collision-limit rate theory on ωB97M-V//ωB97X-D3(BJ) gives the gas-phase ligand exchange ZrCl4 + Ga(CH3)3 → Zr(CH3)Cl3 + Ga(CH3)2Cl (remark: not checked against measurements; no saddle was found, and the real rate may be far lower) a log10 of an upper bound on the rate constant in cm³ molecule⁻¹ s⁻¹ (100 °C, high-pressure limit) of -13.2, a log10 of an upper bound on the rate constant in cm³ molecule⁻¹ s⁻¹ (200 °C, high-pressure limit) of -12.1, a log10 of an upper bound on the rate constant in cm³ molecule⁻¹ s⁻¹ (300 °C, high-pressure limit) of -11.4 and a log10 of an upper bound on the rate constant in cm³ molecule⁻¹ s⁻¹ (400 °C, high-pressure limit) of -10.9.

r²SCAN with half a core hole predicts that an O atom (neighbours Ga at 1.82 Å (which has 4 O), Ga at 1.92 Å (5 O), Ga at 1.98 Å (5 O)) in a-GaZnO (Ga:Zn = 5:1) (quenched structure 6, no defects, broadening of 1 eV, energy axis shifted so the ZnO peak matches experiment) (remark: such values missed their lab check; a learned potential made the glass) has an onset of the O K-edge absorption (where the cross-section reaches 0.25 Mb) of 532.67 eV, a centroid of the O K-edge absorption (over 528 to 548 eV) of 539.31 eV, a peak energy of the O K-edge absorption (1st of 3 peaks) of 535.0 eV, a peak energy of the O K-edge absorption (2nd of 3 peaks) of 539.7 eV and a peak energy of the O K-edge absorption (3rd of 3 peaks) of 542.7 eV.

r²SCAN+rVV10//rev-vdW-DF2 gives the reaction Al(N(CH3)2)2Cl* → Al(N(CH3)2)Cl* + N(CH3)2* on Al-terminated D023-ZrAl3(110) (remark: this method puts whole depositions too far uphill) a reaction energy (each species adsorbed separately) of -0.29 eV.

LAK on r²SCAN geometries gives an O atom (bonded to 2 In and 1 Zn; 2.72 Å from the defect) at an O vacancy holding one H (charge -1; as H on metal; the missing O was bonded to 3 In and 1 Zn; nearest metals In at 2.0 Å, In at 2.0 Å, Zn at 2.3 Å, In at 2.7 Å and Zn at 3.2 Å) in amorphous In-Ga-Zn oxide (In:Ga:Zn = 4:2:3) (remark: such values missed their lab check; a learned potential made the glass; it may ionize in a larger cell; metals trap two of the electrons, and in HSE06 such forms are almost never as stable as charge +1) a quadrupole coupling C_Q of ¹⁷O of 4.69 MHz.

one-shot HSE06 on r²SCAN+rVV10 orbitals and geometries predicts that a slab model of the monoclinic ZrO$_2$ (111) surface (P21/c, free-standing, 6 cation layers) (clean film with 2 Y on the Zr sublattice and 1 O vacancy per cell (A = 49 Å²), Y in the cation layer nearest the vacuum) (remark: the same calculation in r2SCAN+rVV10 missed its lab check) has a segregation energy from the film's middle (negative if favorable) of -0.828 eV per Y.

LDA on r²SCAN+rVV10 geometries gives an Ir(110)/m-Hf$_{0.5}$Zr$_{0.5}$O$_2$(001) (P21/c)/Ir(110) capacitor under short-circuit boundary conditions (8 cation planes thick, ordered alloy, clamped to the polar phase's lattice, twofold axis a along the polar phase's long axis, fcc Ir strained to fit the film, abrupt single-domain model) (remark: not checked against measurements) an energy relative to the same capacitor with a polar film of -21 meV per formula unit and a part of the energy relative to the polar capacitor that comes from the two interfaces and the field of 0.19 J/m².

r²SCAN+rVV10 predicts that the band of the antisymmetric C-H stretch of CH3 bonded to N (the higher in wavenumber of 2 such; one mode per cell) at the reacting site after the step O-HfCl3* + MeNH2 → O-HfCl2(NHMe)* + HCl (earlier: HfCl4 binds at O-H and loses Cl as HCl) on (101) surface of α-cristobalite SiO$_2$ with 4.9 Q³ silanols/nm² (supercell cross-section 1.6 nm²) (remark: the product may have lower forms) has a mean length of the stretching bonds of 1.091 Å and a Cartesian force constant between the bond's two atoms (along the bond) of 30.2 eV/Å².

PBEsol (partly with r²SCAN force constants) + T-matrix and Boltzmann transport predicts that a chlorine dopant on a phosphorus site in InP (1×10²⁰ cm⁻³ neutral defects, chlorine relaxed off-site into a vacancy–interstitial-like configuration) (remark: the same calculation in r2SCAN missed its lab check; rough, as an atom is too loosely held to be harmonic) has a lattice thermal conductivity at 300 K (with only the defect's mass change) of 50.9 W/(m K) and a lattice thermal conductivity at 300 K (with only the defect's force-constant change) of 11.7 W/(m K).

r²SCAN+rVV10 gives the reaction Ga(NMe2)2* + F* + Ga(NMe2)3(g) → Ga(NMe2)3* + GaF(NMe2)2(g) at the added Ga atom (originally bonded to 6 F) on GaF3(01-12) with one added GaF3 unit (2.01 nm² cell) (remark: not checked against measurements; a state may be metastable) a reaction energy of the ligand's uptake of 0.22 eV.

r²SCAN+rVV10 gives wurtzite GaN alloyed with Ca and Zr at 16.7% and 16.7% of the cation sites, respectively ((0001) film, +2% biaxial strain, one Ga$_{32}$Ca$_8$Zr$_8$N$_{48}$ SQS, lowest-barrier unconstrained switching path found, 48 f.u.) (remark: not checked against measurements) a switching barrier of 71.2 meV per formula unit.

r²SCAN+rVV10 predicts that Ru/Pd(111) (single adatom, B step, triangular microfacet) (remark: this method missed its lab check on metal adatoms; the adatom is metastable, as it's lower once it enters or rearranges the surface; the slab's magnetism may be an artefact) has an adsorption energy at the step's foot, from the free atom (negative if bound) of -5.242 eV.

r2SCAN meta-GGA predicts that interstitial Mn in alpha-Si3N4 (space group P31c) (remark: a lower state may be missing) has a unpaired electrons (charge -3) of 2.

DD-PBE0 on HSE06 geometries gives a carbon self-interstitial next to a vanadium dopant on a silicon site in 4H-SiC (4H polytype, charge 0, spin 1/2, on the quasi-cubic site of Si, about Cs symmetry, nucleus: V with 5 C at 1.87 to 2.04 Å, part of the defect and with the most spin) (remark: not checked against measurements) a quadrupole coupling eQVzz/h of ⁵¹V of 7.64 MHz.

r²SCAN+rVV10 predicts that a short-circuited Mo(110)/Hf$_{0.5}$Zr$_{0.5}$O$_2$(001)/Mo(110) capacitor with a polar Pca2_1 film (t = 8 cation layers, cation-ordered, Mo (bcc) strained to lattice-match the film, abrupt monodomain model, P = 0 for cubic fluorite, upper interface with La on every outermost cation site and 1/2 V_O per site, P up (toward the upper interface)) (remark: not checked against measurements) has a shift of the top interface's electron barrier from the stoichiometric interface's of -0.01 eV.

RPBE predicts that an ordered alloy with Li on 1 of 16 Ru sites in Ru (space group P6$_3$/mmc) (Ru$_{15}$Li (P$\bar{6}$m2), uncharged cell, stretched in the [0001] direction with all other strains free to relax) has a true tensile stress (at 15% tensile strain) of 28.0 GPa, a true tensile stress (at 17.5% tensile strain) of 27.6 GPa and a true tensile stress (at 20% tensile strain) of 26.5 GPa.

LAK on r²SCAN geometries predicts that an In atom (neighbours O at 2.02, 2.09, 2.12, 2.19 and 2.21 Å; nearest metal In at 3.17 Å; 4.44 Å from the defect) at an O vacancy holding one H (charge 0; as H on metal; the missing O was bonded to 1 In and 2 Zn; nearest metals Zn at 1.6 Å, Zn at 2.0 Å, In at 2.1 Å, Zn at 3.8 Å and In at 4.0 Å) in InGaZnO$_4$ in a low-density amorphous state at 5.24 g/cm³ (remark: not checked against measurements; a learned potential made the glass; it may ionize in a larger cell; the isotropic part lacks core polarization; this form is never the stable one in HSE06) has an isotropic ¹¹⁵In hyperfine coupling of 109 MHz, a principal ¹¹⁵In hyperfine value (smallest in size) of 107 MHz, a principal ¹¹⁵In hyperfine value (middle in size) of 108 MHz and a principal ¹¹⁵In hyperfine value (largest in size) of 110 MHz.

LAK on r²SCAN geometries predicts that a Zn atom (bonded to 4 O; 3.77 Å from the defect) at an O vacancy (charge +2; the missing O was bonded to 2 In and 2 Zn; nearest metals In at 2.3 Å, In at 2.6 Å, Zn at 2.7 Å, Zn at 3.0 Å and Zn at 3.1 Å) in amorphous In-Ga-Zn-O (In:Ga:Zn = 2:1:3) (remark: such values missed their lab check; a learned potential made the glass) has a quadrupole coupling C_Q of ⁶⁷Zn of -15.0 MHz.

rev-vdW-DF2 predicts that the reaction Ni(tmeda)* → Ni* + tmeda* on Si-terminated NiSi2(111) precovered with 5.2 Cl per nm² (1.15 nm² cell, tmeda: tetramethylethylenediamine) (remark: this method missed its lab check on clean surfaces' barriers) has an activation barrier from the adsorbed reactant of 0.83 eV, a reverse activation barrier from the separately adsorbed products of 0.71 eV and an energy of the transition state less that on the clean surface, both relative to the gas of 0.21 eV.

RPBE-D3//r²SCAN+rVV10 gives XeF2 adsorbed on bare monoclinic HfO2(001) (coverage 0.95 per nm², reacted: split into Xe (on Hf) and 2 × F (on Hf), 2 Xe-F bonds opened) (remark: not checked against measurements; the surface is metastable, as it has a lower form; other products may be lower) a reactive adsorption energy from the gas (negative if exothermic) of -3.45 eV.

PBEsol ΔSCF on r²SCAN+rVV10 geometries gives a Si atom (in SiH3; bonded to 3 H, and to Ge of the surface) of reacted SiH3Cl (split into SiH3 (on Ge) and Cl (on Ge)) on clean Ge(100)-p(2×2) surface with asymmetric dimers (adsorbate coverage of 0.78 per nm²) (remark: its lab check passed, but had no case like this; other products may be lower) a core-level Si 2p3/2 binding energy (from the vacuum level of the adsorbate-free surface, calibrated to one measured line) of 104.84 eV.

rev-vdW-DF2 predicts that the dissociation of adsorbed CH$_3$CH$_2$I into adsorbed C$_2$H$_5$ and I on O-precovered Mo(110) (10.7 O atoms per nm²) (cell cross-section 1.12 nm^2) (remark: not checked against measurements; the layer has a lower arrangement that the search missed) has a reaction energy (each species adsorbed separately) of -1.36 eV.

r2SCAN meta-GGA predicts that substitutional Pd on the Zr site in amorphous ZrB$_2$ (mean across local environments, one per site) (remark: not checked against measurements; a learned potential made the glass; some hops end in hardly any well; sites were chosen for an easy hop of the host's atom) has a barrier to hop into a neighbouring Zr vacancy of 0.73 eV.

rev-vdW-DF2 gives CH$_3$O-precovered (7.9 nm⁻²), Si-terminated TaSi$_2$(10$\bar{1}$2) with adsorbed SiHCl$_3$ (cell cross-section 1.53 nm^2) (remark: this method missed its lab check on clean surfaces; the surface itself rearranges; the layer rearranges into a lower form than its reference; an adsorbed state may be short-lived; the layer has a lower arrangement that the search missed; the search may have missed a lower arrangement of the layer; may include a further rebuilding of the surface) an adsorption energy (negative if bound) of -0.48 eV.

r²SCAN+rVV10 gives Hf$_{0.5}$Zr$_{0.5}$O$_2$:Y (Pca2₁, 12.5% cation-site substitution, 3.12% of O sites vacant for charge balance) ((001) film with ε$_{xx}$ = ε$_{yy}$ = +2% in the film plane, one Hf$_{14}$Zr$_{14}$Y$_4$O$_{62}$ SQS supercell, homogeneous reversal, former spacer layers carrying the polarization afterwards and former polar layers acting as spacers) (remark: not checked against measurements) a switching barrier of 32.5 meV per formula unit, an energy of the reversed state relative to the start, with the dopants left in place of 27.2 meV per formula unit and a spontaneous polarization (half the charge switched along c) of 34.2 μC/cm².